We ran VASP (PBEsol) on CdTe doped to 10^20.7 cm⁻³ with lithium and grown at 1000 °C with the anion chemical potential a fraction 1 of the way from the anion-poor to the anion-rich limit (remark: in holes, at the solubility limit) and found that its doping limit in cm⁻³ (log10) is 20.14.
We ran our DFT code (r2SCAN) on CuGaO2 grown in a hydrogen ambient (10^−2 bar, 1100 °C, anion share 0.53, Cu share 1) with Mg at a doping level of 10^20.63 cm⁻³ and given a post-growth anneal at 775 °C (remark: hydrogen from H2 or its compound with the anion, whichever gives it the lower chemical potential) and found that its compensating charge density (log10 of the value in cm⁻³) is 15.54.
Experimentally, ZnGa2Te4 (I-4) has a density of 5.5 g/cm³. When defect chalcopyrite zinc gallium telluride is calculated with r2SCAN+rVV10, the density is 5.64 g/cm³, the energy relative to competing phases is -17 meV per atom and the atomisation energy per atom is 2.98 eV per atom.
When Pt3Cu2Ga [P63/mcm] is calculated with DFT-PBEsol, the net spin moment is 0.0 Bohr magnetons per atom.
When NaSbClF5 [P1] is calculated with r2SCAN+rVV10, the net spin moment is 0.0 Bohr magnetons per atom.
When PaPd2Bi [Fm-3m] is calculated with DFT-r2SCAN, the cell volume per atom is 21 A^3/atom.
When TiTaS4 [Cm] is calculated with r2SCAN+rVV10 (remark: the magnetic order is undecided), the net spin moment is 0.2 Bohr magnetons per atom.
We ran our DFT code (LDA) on platinum on the BO2-terminated surface of BaZrO3 strained by −2% and found that its oxide-equivalent thickness of the dead layer is 0.357 Å of SiO₂ and its electron barrier height is 1.33 eV.
We ran r2SCAN+rVV10 on Li4TeI2 [P-3m1] and found that its cell volume per atom is 28 A^3/atom.
We ran DFT-r2SCAN on KBr2F [P-6m2] and found that its cell volume per atom is 32 A^3/atom.
We ran DFT-r2SCAN on Sc2W3N6 [P63/mcm] and found that its ΔHf is -1.3 eV per atom.
When delta-Ni3Sb is calculated with DFT-PBEsol, the net spin moment is 0.0 Bohr magnetons per atom.